- Ti-doped tetragonal HfO2 (P42/nmc) with 12.5% of the cation sites substituted, polar-phase (001) in-plane lattice, ε_∥ = 0%, this phase in its lowest-energy epitaxial orientation, single quasirandom Hf28Ti4O64 supercell: DFT (LDA) (remark: the same calculation in r2SCAN+rVV10 missed its lab check; the tetragonal cell is distorted, and is tetragonal only on average) ΔE vs. polar Pca21 film 44.6 meV per formula unit
- bare (0001) β-Si3N4, C atom (bonded to H and 2 C, and to Si of the surface) of intact adsorbed hexafluoroacetylacetone (enol), θ = 0.67 nm⁻²: r2SCAN ΔSCF on r2SCAN+rVV10 geometries (remark: its lab check passed, but had no case like this; the surface is metastable, as it has a lower form; at best metastable, as a reacted form is lower) C 1s binding energy (referenced to the vacuum level of the adsorbate-free surface, calibrated to one measured line) 290.78 eV